Calculated properties

Experiment gives InAs (P63mc) a = 4.274 Å (wurtzite). Experiment gives InAs (cubic, F-43m) a density of 5.667 g/cm³ (300 K). According to GGA-PBEsol, wurtzite indium(III) arsenide has a cell parameter a of 4.298 Å, a unit cell dimension c of 7.061 Å, a density of 5.579 g/cm³ and a nearest-neighbor distance averaged over all atoms of 2.635 Å.
According to GGA-PBEsol, BaAlAsO3F2 (space group P-62c) has a harmonic average of the effective mass of holes over crystal directions of 5.438 mₑ.
According to optB88-vdW, As2CCa3Ti (space group P-6m2, No. 187) (remark: not the ground state) has an electronic density of states near the Fermi level (within about 0.2 eV) of 0.587 states/eV per atom, a spin polarization P close to the Fermi level of 8.56 % and a largest local spin magnetic moment μ_spin of 0.698 μB.
According to GGA-PBEsol, ordered Ge0.25Si0.75O2 (space group P321, No. 150) (under biaxial strain of -1% in the (0001) plane) has a strain energy E_s of 0.864 meV atom⁻¹ and an avg. in-plane stress (+ = tension) of -0.658 GPa.